La3Ag2Ga4 (C2/m), (010) surface, 9.2 Å film by r2SCAN => calculated electronic band gap 0.00 eV
Ca₂CoO₆W (No. 225) by WC => enthalpy of formation -2.29 eV/atom
kyanite (Al₂O₅Si), Hg on the Al site (HgAl) (site 2 of 4), 1 in 8 by HSE06 => calculated widest DOS gap near the Fermi level EF 3.939 eV, calculated E_gap (HOMO-LUMO) 1.294 eV, net μ_spin per cell 1 μ_B, largest local spin magnetic moment μ_spin 0.338 μ_B; vs observed: undoped Al2O5Si (kyanite, P-1): band gap 9.4 eV (300 K, normal-incidence specular reflectance)
CdTe₂Zn (No. 1), Li on the Zn site (LiZn) (site 1 of 3), 1 in 6 by HSE06 (remark: doubtful: it includes the strain energy of another functional's geometry) => energy of substitution 0.35 eV
Ti3SnC (Pm-3m) by PBEsol => volume per atom 14.8 A^3/atom
Ga₃InS₂Te₂ (No. 6) by r2SCAN+D3(BJ) => theoretical density 4.928 g/cm3, average distance from each atom to its closest neighbor 2.497 Å, lattice parameter a 6.781 Å, b-axis lattice constant 3.905 Å, cell length c 8.482 Å, lattice parameter β (conventional cell) 105.2 deg
SnTe (Pnma), Ge substituting for Sn, 1 in 16 by HSE06 => calculated widest DOS gap near the Fermi level EF 0.524 eV, calculated E_gap (HOMO-LUMO) 0.524 eV; vs observed: undoped SnTe (Fm-3m): band gap 0.3 eV (0 K)
D024 TiPt3 (P63/mmc), Ag substituting for Ti (site 1 of 2), 1 in 8 by HISS => density of electronic states g(E) within roughly 0.4 eV on either side of the Fermi level 0.384 states/eV per atom